## amorphous SiO$_{2}$ with 4.1 OH per 100 Å² of surface, reaction O-H* + RuCp2 → O-Ru(C5H5)* + CpH (RuCp2 = bis(cyclopentadienyl)ruthenium) at a full inhibitor layer of bis(dimethylamino)dimethylsilane (bound by SiMe2(NMe2)2 + H* → SiC4H12N* + C2H7N; 2.1 per nm²), 1.45 nm² supercell, gas pressure 10 Pa
transition-state theory on r²SCAN+rVV10 results
remark: not checked against measurements; one patch of a glass that a learned potential made; the separated products may be too high; the slab has a lower form; with estimated vibrations
Arrhenius activation energy for product desorption into the gas phase at 250 °C: 1.11 eV
log10 of the pre-exponential factor for product desorption in s⁻¹ at 250 °C: 18.0
log10[k$_{des}$(product) (s⁻¹)] at 250 °C: 7.3